First-principles data

| Formula | Symmetry | Case | Method | Remark | Result |
|---|---|---|---|---|---|
| gaseous SiCl(OSiH3)⁺ | - | doublet, cation of: chloro(siloxo)silicon | ωB97X-D3(BJ) | - | Si–Cl interatomic distance (central atom to ligand) 1.972 angstrom; Si–O interatomic distance (central atom to ligand) 1.546 angstrom; Cl-Si-O angle (at the central atom) 122 degrees |
| YNiAl | P-62m | cell and coordinates from the r²SCAN meta-GGA | PBEsol | - | ballistic-limit conductance per cross-sectional area, current crossing the (0001) plane 0.772 ×10¹⁵ S/m²; ballistic-limit conductance per cross-sectional area, current crossing the (10-10) plane 0.444 ×10¹⁵ S/m²; ballistic-limit conductance per cross-sectional area, current crossing the (11-20) plane 0.449 ×10¹⁵ S/m²; ballistic-limit conductance per cross-sectional area, current crossing the (10-11) plane 0.724 ×10¹⁵ S/m² |
| low-density a-InGaZnO4 model with ρ = 5.53 g·cm⁻³ | - | O atom (bonded to 1 In and 2 Ga at 1.85 to 2.28 Å), quenched sample no. 4, free of defects | LAK on r2SCAN geometries | such values missed their lab check; a learned potential made the glass | C_Q(¹⁷O) 5.28 MHz |
| CH3-terminated α-cristobalite SiO2(101) (4.9 Si-CH3/nm²) | - | F atom (bonded to Si of the surface) of reacted F2 (split into CH3F (with CH3 from the slab, with no bond to the surface) and F (on Si)), adsorbed at a surface density of 0.61 × 10¹⁴ per cm² | r2SCAN on r2SCAN+rVV10 geometries | other products may be lower | Bader effective charge of fluorine in the ground state -0.85 e; Bader atomic charge q(F) in the core-hole final state, hole charge counted -0.02 e; increase in the adsorbate's Bader electron population with the core hole (an overestimate of the charge transfer) 0.13 |
| am-In2O3 | - | O atom (neighbours In at 2.04 Å (which has 5 O), In at 2.06 Å (6 O), In at 2.09 Å (5 O)), quenched sample no. 2, free of defects | LAK ΔSCF on r2SCAN geometries | not checked against measurements; a learned potential made the glass | core-electron binding energy shift ΔCEBE of O 1s from the O mean in the defect-free film -0.24 eV |
| Si | Fd-3m | ordered alloy with Mg on 1 of 16 Si sites, neutral Si15Mg cell of symmetry F-43m, in shear on (111) along [11-2], other stresses relaxed | HSE06 on r2SCAN geometries | on a coarse k-mesh that may miss the band edges | band gap at the r2SCAN peak stress (highest occupied to lowest unoccupied level, zero if the solute adds carriers) 0.00 eV |
| polar Pca2₁ phase of ZrO2 with 12.5 cat.% Gd and compensating vacancies on 3.12% of O sites | - | film orientation (111), biaxial strain +2%, alloy model: one Zr28Gd4O62 SQS, domain state: single, tensor axes: 1 = long axis, 3 = P direction from the fluorite reference | r²SCAN | not checked against measurements; the polar phase is strongly distorted; a more distorted form of the stress-free polar phase is lower | elastic stiffness constant C11 234 GPa; elastic stiffness constant C22 322 GPa; elastic stiffness constant C33 342 GPa; elastic stiffness constant C23 104 GPa; elastic stiffness constant C13 63 GPa; elastic stiffness constant C12 78 GPa |
| ordered Hf0.5Zr0.5O2 | Cmmm | N interstitial | DD-RSH-CAM | a lower state may be missing; a further charge may be stable; this method missed its lab check | highest stable charge q 3 e; lower end of the stable charge-state range -3 e |
| reaction Ru(Me-amd)2* → Ru(Me-amd)* + Me-amd* on Ru/Si-terminated CsCl-type RuSi(110) | - | Me-amd: N,N'-dimethylacetamidinate | harmonic transition-state theory on RPBE//rev-vdW-DF2 | the barrier may be far too high, as the path may not begin at the reactant's lowest pose | log10 of the rate constant of the forward reaction in s⁻¹ at 200 °C 7.6; log10 of the rate constant of the forward reaction in s⁻¹ at 300 °C 8.8; log10 of the rate constant of the forward reaction in s⁻¹ at 400 °C 9.6; log₁₀(k_−1/s⁻¹), reverse step, per site with θ = 1 for each reacting adsorbate, T = 300 °C 6.3 |
| gaseous Ta(tBu)Cl4 | - | name: (tert-butyl)tetrachlorotantalum | ωB97X-D3(BJ) | - | Ta–C interatomic distance (central atom to ligand) 2.131 angstrom; shortest central atom–ligand distance d(Ta–Cl) 2.302 angstrom; longest Ta(center)–Cl(ligand) distance 2.320 angstrom; smallest carbon–tantalum–chlorine angle 96 °; max. bond angle C-Ta-Cl 110 °; smallest angle subtended at tantalum by two bonded chlorine atoms 87 ° |
| HfO2 in non-crystalline form | - | one Ar atom, most favorable site in one cell, center to nearest glass atom 2.48 Å before insertion, shortest contact after insertion 2.66 Å for Ar–O, no thermal motion | r2SCAN+rVV10 | a learned potential made the glass | highest harmonic frequency of the guest (host atoms fixed) 230 cm^-1; 2nd highest guest harmonic frequency in the frozen-host approximation 170 cm^-1; 3rd highest harmonic normal-mode frequency of the gas species with the glass network fixed 120 cm^-1 |
| δ′-NbN | P63/mmc | cell and coordinates from the r²SCAN meta-GGA | LAK + Boltzmann transport with a constant relaxation time | the same calculation in r2SCAN missed its lab check on Hall coefficients for a constant mean free path; a component's sign depends on the scattering that is assumed | weak-field ordinary Hall coefficient at 295 K with the magnetic field along the a axis 3.54 ×10⁻¹⁰ m³/C; ordinary Hall coefficient R0 in the low-field limit (T = 295 K, H ∥ c, negative for electrons) 2.48 ×10⁻¹⁰ m³/C; 295 K ordinary Hall coeff. (low field, avg. over directions, − for electrons, + for holes) 3.19 ×10⁻¹⁰ m³/C |
| gas-phase ion-pair formation e⁻ + SnCl2(NMe3) → SnCl(NMe3)⁺ + Cl⁻ + e⁻ | - | - | PBE0-D3(BJ)//ωB97X-D3(BJ) | not checked against measurements | thermodynamic threshold energy at 0 K 6.54 eV |
| the gas-phase dissociation TaCpCl4⁻ → TaCl4⁻ + Cp | - | - | ωB97M-V//ωB97X-D3(BJ) | not checked against measurements; a ground state's spin is unsure | ΔE of dissociation at 0 K 3.39 eV |
| aqueous cleavage of the Si-Si bond of SiH2(OH)-SiH2BH3⁻ (a cluster model of boron-doped silicon) by HF2⁻ | - | with 3 extra explicit water molecules and 1 M etchant, via an associative route | PBE0-D3(BJ)/SMD//B3LYP-D4 | this method missed its lab check; no saddle was found, so a constrained structure stands in for it; continuum solvation is poor at so high a charge | Gibbs free energy of the first transition state (Si-F bond formation) relative to the separated reactants at 25 °C 56.1 kJ mol⁻¹ |
| oxidation of GeHF2–SiH3 (SiGe model cluster) at the Ge–Si bond by CH3COOOH(aq) | - | 1 M etchant, 3 extra explicit solvent waters, competing path to the lowest found, oxidation in multiple steps | PBE0-D3(BJ)/SMD//B3LYP-D4 | this method missed its lab check; ωB97M-V's barriers for Ge and SiGe are far above those from measured etch rates | largest free energy barrier at 25 °C measured from the reactants or any preceding minimum 79.4 kJ mol⁻¹ |